First-principles data

formula & space group & theory & formation enthalpy [eV atom⁻¹] \\
\hline
Rb$_{2}$NiPd$_{3}$F$_{12}$ & C2, no. 5 & r²SCAN+U & -2.0 \\